{"compound": "halite (NaCl)", "system": "(110) surface, 5.9 Å film", "method": "WC", "electron affinity (EA) [eV]": 1.9, "observed": "NaCl (rock salt, Fm-3m): electron affinity = 0.5 eV (single crystal, from lowering of Na work function at Na colloids in NaCl, photoconductivity versus photoemission threshold)"}
{"compound": "SbBr3", "space_group": "C2/m", "system": "sheet, 1 layer", "method": "RPBE+D3", "valence band maximum below the vacuum level [eV]": 6.3}
{"compound": "scacchite (MnCl2)", "space_group": "R-3m", "system": "sheet, 3 layers", "method": "DFT-HSE06", "remark": "not the ground state", "valence band maximum below the vacuum level [eV]": 7.7}
{"compound": "HfVO4", "space_group": "#65", "method": "DFT-PBEsol", "average DOS within approximately ±0.2 eV of the Fermi level [states/eV per atom]": 0.582, "spin polarisation near the Fermi level [%]": 99.99, "maximum site-projected spin moment [Bohr magnetons]": 1.017}
{"compound": "ThCo2As2", "system": "(100) film, about 8 Å thick (on the ordered crystal's own axes)", "method": "DFT-PBEsol", "electron work function [eV]": 4.1}
{"compound": "SiO2", "space_group": "P6422", "method": "DFT-PBE", "calculated bandgap energy [eV]": 5.5, "observed": "SiO2 (phase not stated): band gap = 9.0 eV (indirect)"}
{"compound": "Ga2AlAs2Sb", "space_group": "#8", "method": "DFT-PBE", "unit-cell edge length a [angstrom]": 15.49, "b [angstrom]": 4.166, "unit-cell edge length c [angstrom]": 9.925}
{"compound": "Sn2Ge2SSe3", "space_group": "#6", "system": "freestanding sheet, 1 layer", "method": "rev-vdW-DF2", "remark": "doubtful", "valence band maximum below the vacuum level [eV]": 4.3}
{"compound": "LaAu3SnAl", "space_group": "#10", "method": "DFT-PBEsol", "average DOS within approximately ±0.4 eV of the Fermi level [states/eV per atom]": 0.397}
{"compound": "WMoCuAl5", "space_group": "P4/mmm", "system": "Ge substituting for Al (next to 6 Al, 2 Cu, 2 Mo and 2 W), 10% Ge", "method": "DFT-PBEsol", "average DOS within approximately ±0.4 eV of the Fermi level [states/eV per atom]": 0.248}
{"compound": "Sn2GeSiO8", "space_group": "C2/m", "system": "neutral Si-on-Sn antisite, 36-atom cell, from the pure elements", "method": "SevenNet-l3i5 (machine-learned potential)", "E_form [eV]": -2.3}
{"compound": "BiSbSeTe2", "space_group": "#160", "system": "freestanding sheet, 1 layer", "method": "PET-MAD-S 1.6+D3(BJ) (machine-learned potential)", "cleavage energy [J m⁻²]": 0.4}